Simulation summary

MgCdS2 (space group P-4m2, tetragonal), (112) surface plane
functional: r2SCAN
surface energy: 0.57 J/m2

LiLu4Ge4 (space group Pnma, orthorhombic), (111) surface plane
functional: r2SCAN
surface energy: 1.29 J/m2

Ca3Ga2O6 (space group R-3m, rhombohedral), (10-11) surface plane
functional: r²SCAN+rVV10
surface energy: 0.96 J/m2

Al3O3N (space group R-3m), (11-23) surface
functional: r2SCAN
remark: may be polar
surface energy: 2.49 J/m2

AgCuIn2Te2Se2 (space group C2, monoclinic), (120) surface plane
functional: r²SCAN+rVV10
surface energy: 0.47 J/m2

MgGa5O8 (space group F-43m, cubic), (100) surface plane
functional: r2SCAN
remark: perhaps lowered by a distortion
surface energy: 0.42 J/m2

In3GaSb4 (space group P-43m), (310) surface
functional: r²SCAN+rVV10
surface energy: 0.72 J/m2

NaIn2Ga (space group P4/mmm), (211) surface
functional: r²SCAN+rVV10
surface energy: 0.55 J/m2